First-principles data

[r2SCAN+rVV10] hafnium telluride (HfTe5) (Cmcm), (010) face: work function = 4.52 eV
[r2SCAN] yttrium indium nitride (Y6In2N) (Fm-3m), (110) face: work function = 3.18 eV
[r2SCAN+rVV10] Nb5GaSn2 intermetallic (I4/mcm), (210) face: work function = 3.96 eV
[r2SCAN] LaPt2Al2 intermetallic (P4/nmm), (112) face: work function = 3.70 eV
[PBEsol] zirconium nitride (Zr2N) (P42/mnm), (201) face: work function = 3.05 eV
[r2SCAN] C40 TaSi2 (P6222), (11-22) surface: work function = 4.56 eV; vs expt.: TaSi2 (P6222): work function 4.71 eV (298 K)
[r2SCAN] titanium vanadium germanide (Ti4VGe3) (P-31m), (10-10) face: work function = 4.76 eV
[r2SCAN+rVV10] Ca2Au2Bi intermetallic (Cmmm), (010) face: work function = 4.30 eV